At the r2SCAN+rVV10 level, cubic AsBaPt shows a density ρ of 8.88 g/cm³, a signed distance to the hull of all other phases (positive above) of -101 meV atom⁻¹, an E_coh per atom of 4.95 eV/atom and a DOS at E_F of 0.29 per eV per atom.
At the DFT (r2SCAN) level, wurtz-stannite Cu2MgSe4Si shows a density ρ of 4.69 g/cm³, a signed distance to the hull of all other phases (positive above) of 13 meV atom⁻¹ and an E_coh per atom of 3.68 eV/atom. As measured, Cu2MgSe4Si (Pmn21) has a density of 4.676 g/cm³ (orthorhombic, single crystal, calculated from X-ray cell).